Calculated properties

MoO2(HPO4)·H2O [P2_1/m]; r2SCAN+rVV10; Bader partial charge averaged over Mo sites 2.87 e; Bader partial charge averaged over H sites 0.66 e; Bader partial charge averaged over P sites 3.91 e; Bader partial charge averaged over O sites -1.25 e
Rb2Tl3GaBr6 [C2/m]; r2SCAN+rVV10; electron effective mass mn* (density of states) 0.77 m0; effective DOS Nc (T = 300 K) 1.7e+19 cm^-3; energy offset of the second conduction band from the first 0.47 eV; effective mass of holes 0.80 m0; mh* (DOS) 1.6 m0; 300 K effective density of valence-band states NV 5.1e+19 cm^-3
Ca3Mg [P4/mmm]; DFT (r2SCAN); Re(ε) at 633 nm -8.3; imaginary part of the dielectric function at 633 nm 5.0
Pd3AuBi8 intermetallic [R-3]; r2SCAN+rVV10; electric field gradient Vzz at Pd -0.76 ×10²¹ V/m²; Pd-site field-gradient asymmetry parameter 0.30; absolute value of the nuclear quadrupole coupling constant of palladium 12.1 MHz; highest NQR transition frequency for Pd 3.58 MHz